monoclinic Al7BN8 (Cm, #8), silicon in an interstitial position, atomically ordered alloy by HSE06 hybrid DFT → nearest-neighbor Si-N distance (charge state +2) 1.75 Å, nearest-neighbor Si-N distance (charge state +1) 1.76 Å, nearest-neighbor Si-N distance (charge state 0) 1.78 Å, nearest-neighbor Si-N distance (charge state -1) 1.80 Å, nearest-neighbor Si-B distance (charge state -2) 1.80 Å